## cubic gallium monoarsenide, Ga-site Mn, charge 0, spin 2, about C3v symmetry, nucleus: Ga with 4 As at 2.44 to 2.46 Å, 4.01 Å from the atom with the most spin, mean of 3 alike
r²SCAN on HSE06 geometries results
remark: the isotropic part lacks core polarization; in a test radical the isotropic part was over 25% off the all-electron value
A_iso(⁶⁹Ga): 21.3 MHz
axial hyperfine coupling constant b of ⁶⁹Ga (with A∥ = a + 2b): 0.78 MHz

## wurtzite gallium mononitride, Pt interstitial defect, charge +1, spin 1/2, about C1 symmetry, nucleus: Ga with 4 N at 1.89 to 2.10 Å and 1 Pt at 2.45 Å, 2.45 Å from the atom with the most spin
DD-PBE0 on HSE06 geometries results
remark: the isotropic part lacks core polarization
A_iso(⁶⁹Ga): -89.7 MHz
axial hyperfine coupling constant b of ⁶⁹Ga (with A∥ = a + 2b): 2.99 MHz

## β-Ga2O3 (C2/m), Li on Ga's site next to Li on Ga's site, charge -1, spin 1/2, on the Ga site with 4 O at a mean 1.84 Å and the Ga site with 4 O at a mean 1.84 Å, about C2 symmetry, nucleus: Ga with 6 O at 1.92 to 2.11 Å, 4.46 Å from the atom with the most spin, mean of 2 alike
r²SCAN on HSE06 geometries results
remark: the isotropic part lacks core polarization; in a test radical the isotropic part was over 25% off the all-electron value
A_iso(⁶⁹Ga): -2.07 MHz
axial hyperfine coupling constant b of ⁶⁹Ga (with A∥ = a + 2b): 0.15 MHz